Computed values

PtN$_{2}$O$_{2}$ [#166], +1.5% biaxial strain parallel to (0001)
functional: r²SCAN+D3(BJ)
volume per atom: 13.7 Å³ per atom

PtRh$_{5}$ [#189]
functional: PET-OMat-S (machine-learned potential)
volume per atom: 14.4 Å³ per atom